Task: estimate the GGA-PBE result for TaNbN2 in Imm2, #44.
Answer: G_VRH 245.3 GPa, E_VRH 588.4 GPa, ν (Hill average) 0.200, polycrystalline P-wave velocity 7.542 km/s and v_t (polycrystal) 4.621 km/s

Task: estimate the Stillinger-Weber (force field) result for Cd2Zn2S3Se in P3m1.
Answer: G_VRH 39.47 GPa, E_VRH 99.86 GPa, C11 124.1 GPa, C12 45.18 GPa, C13 41.24 GPa and C33 133.8 GPa